* HfSn2PtS8 (space group P3m1): GW (G₀W₀@HSE06) computed smallest direct gap 2.408 eV, median energy of the optical transitions 5.681 eV
* tetragonal PtNiSi (space group P4/nmm): r²SCAN density of states within about 0.2 eV of the Fermi level 0.105 states/eV per atom, shear modulus (Hill average) 77.40 GPa, Young's modulus (Hill average) 208.9 GPa, elastic constant C11 297.9 GPa, elastic constant C12 192.2 GPa, elastic constant C13 177.5 GPa
* cubic LiLuNiGe (space group F-43m): PET-OMat-S (machine-learned potential) bulk modulus 93 GPa
* monoclinic ordered SrNiSn0.5Si1.5 (space group Cm), uniaxial strain ∥ [100]: -0.75%: GGA-PBEsol computed band gap 0.0 eV
* trigonal Ti3MoCu2 (space group P-3m1): GGA-PBEsol density of states within about 0.2 eV of the Fermi level 1.085 states/eV per atom
* monoclinic Ni10HgAu (space group C2/m), +6.75% shear, axes [010] and [100]: HSE12s computed band gap 0.0 eV
* trigonal Nb4Ga2BC (space group P312): DFT-LDA density of states within about 0.4 eV of the Fermi level 0.374 states/eV per atom
* trigonal ordered Sc0.125Al0.75Ga0.125N (space group P3m1), +3.6% strain along [0001], no Poisson relaxation: GGA-PBEsol onset of strong absorption (10 per μm) 3.637 eV, reflectance at 589 nm 17.45 %, refractive index at 589 nm 2.435, extinction coefficient at 589 nm 0.000, refractive index at 193 nm 2.679, extinction coefficient at 193 nm 1.361
* tetragonal ordered Hf0.2Zr0.8N (space group I4/mmm): r²SCAN volume 12 Å³ per atom
* monoclinic Sn3Cd3Se2Te4 (space group Cm): r2SCAN+rVV10 volume 28 Å³ per atom
* tetragonal ScIrSi3 (space group I4mm): PET-OMat-S (machine-learned potential) elastic constant C44 38.72 GPa, Poisson's ratio (Hill average) 0.383
* cubic LiVRhTl (space group F-43m), constrained to the LiTaRhTl lattice: EV93 computed smallest direct gap 0.594 eV
* monoclinic InAl2NSb2 (space group Cm), constrained to the InGa2NSb2 lattice: MS-PBEl density of states within about 0.2 eV of the Fermi level 0.163 states/eV per atom
* orthorhombic WP, +1.8% shear, axes [001] and [100]: r²SCAN mean distance to the nearest neighbour 2.462 Å, shortest distance from W to its first shell of neighbours 2.442 Å, longest distance from W to its first shell of neighbours 2.572 Å
* tetragonal P3Cl14Br (space group I4/m): SCAN+rVV10 computed smallest direct gap 2.168 eV
* Pd3SeS5 (space group R3): HSE06+D3(BJ) computed band gap 0.0 eV